First-principles data

Compound	Space group	System	Functional	Result
ordered Zr0.5Ti0.5Si2	C2/m	biaxial ε∥ = +1.6%, (100) plane	PET-MAD-S 1.6 (machine-learned potential)	E(ε) − E(0) 6.692 meV per atom; mean in-plane stress (negative in compression) 4.200 GPa
Sr2NbTiO6	P4/mmm	at 2 GPa	GGA-PBEsol	near-Fermi-level density of states (DOS, window half-width ≈ 0.2 eV) 0.186 states/eV per atom